{"compound": "SrSm3Mn4O12", "space_group": "Pm", "method": "PBE+U", "mean atomic volume [Å^3/atom]": 11.9}
{"compound": "GaI3O9", "space_group": "P6_3", "system": "in the unit cell of AlI3O9", "method": "DFT (PBEsol)", "minimum optical phonon frequency ω_min at the Γ point (imaginary modes negative) [cm-1]": 71.07, "orientationally averaged electronic relative permittivity εr,∞": 4.777, "n∞ (orientational average)": 2.186, "birefringence (ne − no)": -0.079}